Computed values

- Mo2Co3Al (Cmmm, No. 65): LDA (remark: doubtful: it includes the strain energy of another functional's geometry) heat of formation -0.17 eV per atom